Crystal  System  Method  Remark  d(Ta–Br) at the transition state for the bond being cleaved [Å]  Br–H distance in the transition state, forming bond [Å]  Magnitude of the imaginary frequency at the transition state in the rigid-slab approximation [1/cm]  net Bader charge of the adsorbate at the transition state [e]  Zero-point energy contribution to the forward activation barrier [eV]
surface reaction TaBr₅* + H* ⟶ TaBr₄* + HBr* over Si-terminated TaSi₂(101̄2) with 13.8 nm⁻² of preadsorbed H  supercell area of 1.53 nm²  rev-vdW-DF2  the barrier may be too high, as the path starts above the reactants' lowest state; the layer rearranges into a higher form than its reference, and a lower one may exist  3.57  1.46  36  0.08  -0.04